DFT results

formula & symmetry & system & method & theoretical E$_{gap}$ [eV] \\
\hline
orthorhombic Zr$_5$CN$_4$ & Immm, no. 71 & - & AM05 & 0.0 \\
tetragonal Rb$_2$SiH$_5$F & I4mm, no. 107 & (100) surface, 11.4 Å slab & DFT-HSE06 & 3.6 \\